Crystal, Space group, System, Functional, Remark, Result
AgCu2Al, P3m1, -, PBE+D3, -, electronic density of states near the Fermi level (within about 0.4 eV) 0.260 states/eV per atom
Co2Ni3Si10, I4/mmm, external pressure of 6 GPa, BLYP, -, electronic density of states near the Fermi level (within about 0.4 eV) 0.209 states/eV per atom
Nb2ZrTiO8, Pmm2, -, PBEsol, doubtful, electronic density of states near the Fermi level (within about 0.4 eV) 0.559 states/eV per atom; spin polarization P close to the Fermi level 20.80 %
Fe2OSe, Cmmm, "ε_biax = +2% in the (001) plane, all other strains zero", PBEsol, -, electronic density of states near the Fermi level (within about 0.4 eV) 1.043 states/eV per atom; maximum spin magnetic moment on a single atom 2.681 μ_B; avg. in-plane stress (+ = tension) 5.752 GPa